Simulation summary

hydroxylated (-111) face of monoclinic-phase HfO$_{2}$ bearing 2.3 terminal and 2.3 bridging OH groups per square nanometer, C atom (in C2H6Al; bonded to 3 H and Al) of the adsorbed product of the step O-H* + AlMe3 → O-AlMe2* + CH4, surface coverage 0.76 nm⁻² | r2SCAN+rVV10 (remark: the product may have lower forms) | minimum C–H bond length 1.09 angstrom | length of the longest carbon–hydrogen bond 1.10 angstrom | d(C–Al) 1.95 angstrom | z coordinate relative to the highest non-hydrogen atom of the slab without adsorbate 2.2 angstrom
amorphous SiO2 with 4.1 Si-CH3 per nm², band of the symmetric Si-C stretch of CH3 bonded to Si (one mode per cell), slab model with a cell area of 1.5 nm² | rev-vdW-DF2 (remark: such values missed their lab check in r2SCAN+rVV10; one small patch, and a learned potential made the glass; less sure, as it couples to atoms that were held) | ω$_{harm}$ 673 cm^-1